Simulation summary

rock salt zinc(II) oxide (001) [Fm3̄m], 10.7 Å film; PBE+D3(BJ); γ_surf 0.99 J/m2
MgPb [C2/m], (100) surface, 11.0 Å film; PBEsol; γ_surf 0.45 J/m2
SrNiO₂ (001) [Cmcm], 5.6 Å film; rigid-ion Morse (force field); γ_surf 1.05 J/m2
Pb₃Sn₂SeTe₄ (100) [I4mm], 8.9 Å film; PBE (remark: doubtful: it includes the strain energy of another functional's geometry); γ_surf 0.21 J/m2
titanium (101̄0) [P6/mmm], 12.9 Å film; LDA; γ_surf 2.39 J/m2; vs experiment: Ti (P63/mmc): mean surface energy 1.7 J/m²
Ti2PtPdSi2 [Pmn21], (100) surface, 7.6 Å film; PET-OMat-S (machine-learned potential); γ_surf 2.09 J/m2
TiTaMo₂ (010) [Imm2], 6.7 Å film; PET-OMAD-S (machine-learned potential); γ_surf 2.66 J/m2
wurtzite aluminium phosphide (101̄0) [P6₃mc], 10.0 Å film; r2SCAN; γ_surf 0.92 J/m2
PtAu [R-3m], (10-10) surface, 4.1 Å film; r2SCAN (remark: doubtful: it includes the strain energy of another functional's geometry); γ_surf 1.44 J/m2
TiGeSi (001) [C2/c], 10.8 Å film; r2SCAN; γ_surf 1.79 J/m2
GaAlP2 [P3m1], (11-20) surface, 5.8 Å film; SevenNet-0 (machine-learned potential); γ_surf 0.72 J/m2
tetragonal tungsten silicide (001), 15.7 Å film; CHGNet 0.3.0 (machine-learned potential); γ_surf 0.61 J/m2
β-Ga2Se3 [Cc], (010) surface, 18.0 Å film; r2SCAN+D3(BJ) (remark: doubtful: it includes the strain energy of another functional's geometry); γ_surf 0.48 J/m2
B2 AuMg [Pm-3m], (110) surface, 9.2 Å film; optB86b-vdW (remark: doubtful: it includes the strain energy of another functional's geometry); γ_surf 1.05 J/m2
InGaN₂ (112̄0) [P3m1], 10.1 Å film; MACE-MPA-0 (machine-learned potential); γ_surf 1.16 J/m2
CsCl-type BeCo (110), 10.9 Å film; PBEsol; γ_surf 3.07 J/m2